formula & symmetry & system & theory & remark & result \\
\hline
CaAs$_2$ & P2$_1$/m, #11 & - & PET-OMAD-S (machine-learned potential) & without LO-TO splitting & highest zone-center phonon 234 cm-1 \\
Cu$_2$HgSnSe$_3$Te & Cm, #8 & -1% equibiaxial strain in (010) & LDA & - & density of states within about 0.2 eV of the Fermi level 0.083 states/eV per atom; energy relative to the unstrained cell 1.333 meV/atom; mean in-plane stress, positive in tension -0.869 GPa \\
ZrN & P$\bar{6}$2m, #189 & using the ZrO cell parameters & LAK & - & density of states within about 0.2 eV of the Fermi level 0.430 states/eV per atom \\
Hf2TiMnAl3 & P6mm & - & WC & doubtful & magnetic moment 0.2 μB/atom \\
TaNbCo & Fmmm, #69 & - & GGA-PBEsol & - & bulk modulus 228 GPa \\
Y$_2$Ag$_2$TeSe$_3$ & Cm, #8 & - & r²SCAN & - & formation energy -1.4 eV/atom \\
RuRh$_2$Al$_3$ & P4/mmm, #123 & - & AM05+SOC & - & formation energy -1.0 eV/atom \\
Li2ClI & I-42d & +3% biaxial strain in the (001) plane, other dimensions held & AM05 & - & mean electronic relative permittivity 2.831; long-wavelength refractive index (mean over directions) 1.683; birefringence (extraordinary less ordinary index) 0.006 \\